Calculated properties

tantalum disilicide [P6$_2$22], one P atom captured by the Ta monovacancy, P coordinated by 7 Si and 2 Ta | r²SCAN (remark: not checked against measurements) | interstitial P–vacancy binding energy without zero-point correction (positive = attractive): 2.83 eV | interstitial P–vacancy binding energy including zero-point energy (positive = attractive): 2.86 eV
titanium monosilicide [Pnma], one P atom captured by the Ti monovacancy, P adjacent to 2 Si and 6 Ti, one Si_Ti antisite formed by Si vacating its own site | r²SCAN (remark: not checked against measurements) | interstitial P–vacancy binding energy without zero-point correction (positive = attractive): 2.80 eV | interstitial P–vacancy binding energy including zero-point energy (positive = attractive): 2.81 eV